Simulation summary

With DFT (PBEsol), we obtain for Al₂CrFeGe₂ (#115) an average volume per atom of 15 Å³/atom.
With DFT (LDA), we obtain for N₂TaV (#156) an average DOS within approximately ±0.2 eV of the Fermi level of 0.457 states/eV per atom and an average Fermi velocity of 2.521 10⁵ m/s.
Calculations on A15 Cr₃Pt (starting from the Pm-3n structure) with PET-OMat-S (machine-learned potential) yield a heat of formation of 0.0 eV per atom.
Calculations on InAlNSb (R3m) (-1.5% uniaxial strain along [1-100]) with DFT (PBEsol) yield an average DOS within approximately ±0.2 eV of the Fermi level of 0.246 states/eV per atom.
With DFT (PBEsol), we obtain for a 2D slab of Hf₃S₂SeTe₃ a nearest-neighbor distance averaged over all atoms of 2.647 Å, a vertical height h between the lowest and highest atoms of 3.673 Å, a cell length a of 6.509 Å, a lattice constant b of 11.28 Å and a Hf-site bond length averaged over the 6 nearest neighbours of 2.720 Å.
With DFT (LDA), we obtain for BiSbTe3 (P21/m) (+1% biaxial strain in the (001) plane, other dimensions held) a strain energy of 1.892 meV atom⁻¹ and a mean biaxial stress (tension positive) of 0.931 GPa.
With DFT (PBE), we obtain for AlInN₂ (#156) a density ρ of 5.318 g cm⁻³, a nearest-neighbor distance averaged over all atoms of 1.967 Å, a cell length a of 3.336 Å, a lattice constant c of 5.500 Å and an average distance from the Al site to its first coordination shell of 1.875 Å.
Calculations on GeSi₉ (#8) (pressure: 6 GPa) with SevenNet-l3i5 (machine-learned potential) yield an average volume per atom of 20 Å³/atom.
Calculations on Li2TiMoO6 (R3) (+3% biaxial strain in the (11-20) plane) with DFT (PBE) yield an average volume per atom of 11 Å³/atom.
Calculations on LiS2O2Cl (Imm2) with PBEsol+D3(BJ) yield a m_e* of 2.15 mₑ.
Calculations on Al₂IN (#187) with r2SCAN+rVV10 yield a density ρ of 3.913 g cm⁻³, a nearest-neighbor distance averaged over all atoms of 2.399 Å, a cell length a of 3.203 Å, a lattice constant c of 18.62 Å and an average distance from the Al site to its first coordination shell of 2.089 Å.
With DFT (r2SCAN), we obtain for Fe₂Ga₂O₈Si (#12) a magnetic moment of 0.0 μB per atom.
With PET-OMAD-S+D3(BJ) (machine-learned potential), we obtain for SbScSe₂Te (#160) a Voigt–Reuss–Hill shear modulus of 32.25 GPa, a VRH Young's modulus of 80.10 GPa, a c11 of 88.69 GPa, a c12 of 24.81 GPa, a c13 of 37.22 GPa and a c33 of 91.31 GPa.
With MACE-MPA-0 (machine-learned potential), we obtain for BiCa₂O₆Ta (#123) a lowest ω_opt(Γ) (< 0 if imaginary) of -230.8 cm-1.
With TPSS, we obtain for Hf₂InO₆Rb (#121) (pressure: 4 GPa) a theoretical E_g of 1.7 eV.
Calculations on Zr3Se2S4 (P-1) with PBE+D3(BJ) yield an average volume per atom of 23 Å³/atom.
With DFT (r2SCAN), we obtain for AlGa4As5 (I-4) a longitudinal sound velocity v_l (polycrystalline) of 5.242 km s⁻¹, a transverse acoustic velocity v_T in polycrystalline form of 3.081 km s⁻¹ and a Debye temperature Θ_D from the average sound velocity of 358.6 K.
With DFT (PBEsol), we obtain for Y2O3 (P-421c) (+2.4% biaxial strain in the (110) plane) (remark: doubtful) a m_h* (harmonic average over directions) of 2.730 mₑ.
With DFT (PBE), we obtain for Mg₃Ru₂ (#213) (under biaxial strain of -1% in the (001) plane) a density ρ of 5.494 g cm⁻³, a nearest-neighbor distance averaged over all atoms of 2.692 Å, a smallest first-neighbour distance of ruthenium of 2.529 Å, a maximum distance from Ru to its first-shell neighbors of 2.976 Å and a perpendicular strain ε_⊥ along the (001) normal of 1.027 %.
Calculations on cristobalite-like GeSe₂ (#122) (-2.4% [100] uniaxial strain) with DFT (r2SCAN) (remark: doubtful: it includes the strain energy of another functional's geometry) yield a strain energy of 3.642 meV atom⁻¹.
Calculations on O₂Ti(B) with GW (G₀W₀@PBE) yield a theoretical E_g of 4.4 eV. Experimentally, it has a band gap of 3.0 eV (TiO2 (B), n-type).
With DFT (PBE), we obtain for ScAlN2 (P3m1) (+3.6% uniaxial strain along [11-20], other dimensions held) a lowest ω_opt(Γ) (< 0 if imaginary) of 204.6 cm-1 and a one-third of the trace of the high-frequency dielectric tensor of 5.939.
With DFT (PBE), we obtain for Ba₂O₆SnZr (#123) (using the Ba₂TiSnO₆ cell parameters) a nearest-neighbor distance averaged over all atoms of 2.220 Å and a Zr-site bond length averaged over the 6 nearest neighbours of 2.062 Å.
Calculations on SrCo2ZrO6 (P4/mmm) (at 9 GPa) with DFT (PBEsol) yield a theoretical E_g of 0.0 eV.